Simulation summary

1. N vacancy with added F near the Al2O3/GaN(0001) interface, 0.9 Å into the GaN from interface 2, the N face, (000-1), of GaN against Al2O3: r²SCAN (remark: one site in one model; the same calculation in HSE06 missed its lab check) E_t − E_v (+2/0), GaN 2.12 eV